DFT results

formula & space group & system & method & remark & result \\
\hline
SiC & F-43m & slip by 1/2[1-10] on (111), in the shuffle set, under 2% tensile biaxial strain in the plane & PBEsol on r2SCAN geometries & not checked against measurements & unstable stacking fault energy (relaxed only along the normal) 3776 mJ/m² \\
OH-terminated amorphous SiO2 (4.1 OH nm⁻²) & - & HfI4 adsorbed on a full inhibitor layer of bis(dimethylamino)dimethylsilane (bound by SiMe2(NMe2)2 + H* → SiC4H12N* + C2H7N; 2.1 per nm²), less one molecule per cell,, 1.45 nm² cell, gas at 10 Pa & transition-state theory on r2SCAN+rVV10 & not checked against measurements; one patch of a glass that a learned potential made; the reference layer relaxed to a lower form; the slab has a lower form; with estimated vibrations & log10 of the equilibrium fractional coverage by the intact molecule, ignoring reactions (250 °C) -6.1 \\
gaseous SiI3CH2CHCH2 & - & - & PBE0-D3(BJ) & - & longest Si-I distance 2.44 Å \\
otherwise H-passivated Si(110) surface & - & reaction SiH3* + H* → SiH2* + H2(g) (elimination from an adsorbed fragment; the group's H leaves with the other site's H) at two bonded surface atoms (Ge-SiH3 and Ge-H), 1.25 nm² cell & HSE06-D3(BJ)//r2SCAN+rVV10 & not checked against measurements & reaction energy (to the separated products, at the best site found) 1.62 eV \\
InGaZnO4 with an amorphous structure & - & O atom (bonded to 1 In, 1 Ga and 1 Zn; to 2 In, 1 Ga and 1 Zn without the defect; 1.97 Å from the defect) at an O vacancy (charge +2; the missing O was bonded to 1 In, 1 Ga and 2 Zn; nearest metals Zn at 1.9 Å, Ga at 2.4 Å, Zn at 2.5 Å, In at 2.6 Å and Ga at 3.4 Å) & DFT-r2SCAN & such values missed their lab check; a learned potential made the glass; includes a lasting rearrangement of the glass & quadrupole coupling C_Q of ¹⁷O 4.85 MHz; field-gradient asymmetry η 0.85 \\
perovskite polymorph of KTaO3 & - & (001) film at -1% biaxial strain, space group P4mm, pseudocubic axes a ≤ b, single domain at 0 K and fixed strain & DFT (LDA) & the same calculation in r2SCAN+rVV10 missed its lab check; functionals disagree on how polar it is; seems to include a switch that may be irreversible; the cell is polar, so this may be a frozen ferroelectric's response; the soft mode is very sensitive to the pseudopotentials & permittivity between fields of ±1 MV/cm (normal to the film) 195; polarization induced by 1 MV/cm (normal to the film, in the stiffer sense) 10.48 μC/cm²; energy density stored at 1 MV/cm (normal to the film, in the stiffer sense) 3.76 J/cm³ \\
β-Si3N4(0001) with 6.0 NH2 and 6.0 NH per nm² & - & N atom (in F5H5HfN3W; bonded to W and Hf; accepting an H bond from N) of the adsorbed product of the step Hf-N-H* + WF6 → Hf-N-WF5* + HF (earlier: HfCl4 binds at N-H and loses Cl as HCl, then NH3 replaces the grafted group's Cl with NH2, releasing HCl (three times)), coverage 0.67 per nm² & r2SCAN ΔSCF on r2SCAN+rVV10 geometries & not checked against measurements; the product may have lower forms & core-level N 1s binding-energy shift (relative to N bonded to 3 H in gaseous NH3) -5.06 eV; initial-state part of the N 1s shift (relative to N bonded to 3 H in gaseous NH3) -1.50 eV; final-state (screening) part of the N 1s shift (relative to N bonded to 3 H in gaseous NH3) -3.56 eV \\
monoclinic HfO2 & - & nearest-neighbor Ti_Hf–V_O pair, charge +1, spin 1/2, on the O site with 3 Hf at a mean 2.08 Å, about C1 symmetry, nucleus: O with 2 Hf at 2.00 to 2.10 Å and 1 Ti at 2.11 Å, 2.11 Å from the atom with the most spin & DFT-HSE06 & - & net p spin on the atom (in its PAW sphere) -0.004 electrons \\
InN & P63mc, no. 186 & substitutional Fe solute on the In site at the (0001) growth fault (I1), charge 0 & HSE06 on r2SCAN geometries & not checked against measurements & segregation energy (on the site nearest the fault plane, negative if bound) 0.022 eV; segregation energy (on the lowest site near the fault, negative if bound) 0.001 eV \\
amorphous 2:1:1 indium-gallium-zinc oxide & - & In atom (with a share of the trapped electrons; neighbours O at 2.23, 2.23, 2.23 and 2.25 Å; nearest metal Zn at 2.68 Å; 2.15 Å from the defect) at an O vacancy holding one H (charge -1; as H on metal; the missing O was bonded to 2 In and 2 Zn; nearest metals Zn at 1.5 Å, In at 2.1 Å, In at 2.2 Å, Zn at 2.4 Å and In at 3.4 Å) & r2SCAN ΔSCF & not checked against measurements; a learned potential made the glass; it may ionize in a larger cell; metals trap two of the electrons, and in HSE06 such forms are almost never as stable as charge +1; without the cell's charged background, about 0.2 eV higher per unit of positive charge & core-level In 3d binding-energy shift (relative to its element's mean in the defect-free film) -0.51 eV \\
zinc-blende InP & F-43m & La on In's site, neutral & r2SCAN + T-matrix and Boltzmann transport & this method missed its lab check & lattice thermal conductivity at 300 K (1e17 defects/cm³) 62.9 W/(m K); lattice thermal conductivity at 300 K (1e18 defects/cm³) 55.7 W/(m K); lattice thermal conductivity at 300 K (1e19 defects/cm³) 38.5 W/(m K); lattice thermal conductivity at 300 K (1e20 defects/cm³) 20.6 W/(m K); lattice thermal conductivity at 300 K (1e21 defects/cm³) 8.50 W/(m K) \\
ZrN & Fm-3m, no. 225 & vacancy-mediated Cu diffusion, on N's site, paired with a vacancy of N & DFT-r2SCAN & this method missed its lab check & activation energy of diffusion at a fixed vacancy concentration 3.01 eV \\
Si(100)-(2×1), with one H on each dimer atom & - & reaction Si-H* + B2H6 → Si-B2H5* + H2 (ligand exchange on a hydrogen-ended surface), 1.18 nm² cell & r2SCAN+rVV10 & other bonds change too & zero-point correction to the activation barrier (from the adsorbed state) -0.09 eV; zero-point correction to the transition-state energy (relative to the separated reactants) -0.05 eV; zero-point correction to the reaction energy (from the separated reactants to the separated products) -0.14 eV \\
a 3-atom Ta cluster on a free monolayer of MoS2, with one top S in 16 missing & - & lowest heaped or upright form & r2SCAN+rVV10 & - & shortest Ta-Ta distance within the cluster 2.32 Å; shortest distance to a surface S atom 2.39 Å; net Bader charge on the cluster 1.51 e; net Hirshfeld spin moment on the cluster 0.9 μB; adhesion energy against the free cluster frozen in this shape (positive if bound) 7.77 eV \\
HCOOH adsorbed on NH2/NH3-terminated AlN(0001), 3 NH2 and 1 NH3 per 4 top Al atoms & - & coverage 1.00 per nm², reacted: split into CHO2 (unbound) and H (on N), 1 O-H bond opened & RPBE-D3//r2SCAN+rVV10 & not checked against measurements; the slab has an unscreened polarization field; other products may be lower & reactive adsorption energy from the gas (negative if exothermic) -0.88 eV \\
NiNb4Si & P4/mcc, no. 124 & r2SCAN structure & r2SCAN with spin–orbit coupling + Boltzmann transport with a constant mean free path & not checked against measurements & transverse orbital magnetoresistance Δρ/ρ (averaged over three axes, with field times mean free path at 100 T nm) 3.3 %; transverse orbital magnetoresistance Δρ/ρ (averaged over three axes, with field times mean free path at 1000 T nm) 74 %; longitudinal orbital magnetoresistance Δρ/ρ (averaged over three axes, with field times mean free path at 100 T nm) 1.4 %; longitudinal orbital magnetoresistance Δρ/ρ (averaged over three axes, with field times mean free path at 1000 T nm) 24 % \\
amorphous 10:1:1 indium-gallium-zinc oxide & - & In atom (neighbours O at 2.04, 2.08, 2.23, 2.23, 2.27 and 2.52 Å; nearest metal In at 3.11 Å), defect-free, quenched sample 3 & LAK ΔSCF on r2SCAN geometries & not checked against measurements; a learned potential made the glass & core-level In 3d binding-energy shift (relative to its element's mean in the defect-free film) -0.16 eV \\
bare Mo(110) slab & - & C atom (bonded to H, 2 C and Mo; one of 6 alike) of intact adsorbed Mo(C6H6)2, coverage 0.89 per nm² & r2SCAN ΔSCF on r2SCAN+rVV10 geometries & its lab check passed, but had no case like this; partly dissociated, with a bond stretched by over 18%; at best metastable, as a reacted form is lower & core-level C 1s binding energy (from the Fermi level, calibrated to one measured line) 284.61 eV \\
coherent epitaxial Ag film on Pd(110) & - & - & DFT-PBEsol & the same calculation in r2SCAN+rVV10 missed its lab check on wetting & energy per atom to add monolayer 1 from the unstrained bulk metal (negative if it wets) -0.51 eV; energy per atom to add monolayer 2 from the unstrained bulk metal -0.04 eV; energy per atom to add monolayer 3 from the unstrained bulk metal -0.01 eV; change in surface energy from the first monolayer, against the bulk metal -0.76 J/m²; binding energy per atom of the first monolayer against free atoms (positive if bound) 3.59 eV; energy per atom to bury the first monolayer under the substrate's top layer 0.42 eV \\
the reaction SiCl2F* → SiCl2* + F* on Si-terminated IrSi(011) (axes b < a < c) & - & - & harmonic transition-state theory on RPBE//rev-vdW-DF2 & - & log10 of the forward rate constant in s⁻¹ (200 °C) 8.3; log10 of the forward rate constant in s⁻¹ (300 °C) 9.0; log10 of the forward rate constant in s⁻¹ (400 °C) 9.5; log10 of the backward rate constant in s⁻¹ (300 °C, per site at unit coverages) 4.1 \\
bare RuAl(110) & - & B atom (bonded to 4 H and B, and to Ru of the surface) of intact adsorbed B2H6, coverage 1.00 per nm² & r2SCAN ΔSCF on r2SCAN+rVV10 geometries & not checked against measurements; at best metastable, as a reacted form is lower & core-level B 1s binding-energy shift (relative to B bonded to 4 H and B in gaseous B2H6, after adding the adsorbate-free surface's work function) -2.18 eV; initial-state part of the B 1s shift (relative to B bonded to 4 H and B in gaseous B2H6, after adding the adsorbate-free surface's work function) 1.76 eV; final-state (screening) part of the B 1s shift (relative to B bonded to 4 H and B in gaseous B2H6, after adding the adsorbate-free surface's work function) -3.94 eV \\
bare Ru(0001) slab & - & surface Ru atom (bonded to H and 9 Ru; level with the adsorbate-free surface's top heavy atom) beside intact adsorbed Hf(NEtMe)4, coverage 0.63 per nm² & r2SCAN+rVV10 & - & bond length Ru-H 2.07 Å; shortest bond length Ru-Ru 2.55 Å; longest bond length Ru-Ru 2.75 Å \\
an N dangling bond (backed by two Si) near the interface of Si3N4 on the polar faces of GaN & - & 4.8 Å into the amorphous Si3N4 from interface 2, the N face, (000-1), of GaN against Si3N4, total charge 0, reaction: N• + H2 → N-H + H & DFT-r2SCAN & one path at one site in one model; not checked against measurements & forward barrier 0.06 eV; reverse barrier 0.46 eV; reaction energy (final less initial state) -0.40 eV \\
interstitial hydrogen in amorphous indium gallium oxide (In:Ga = 2:1) & - & 180-atom sample no. 4, Fermi level at the conduction band minimum, against ½H2 & DFT-HSE06 & a learned potential made the glass; not checked against measurements; includes a lasting rearrangement of the glass & formation energy at the most stable site (charge -1, as a hydroxyl beside two trapped electrons) 0.22 eV \\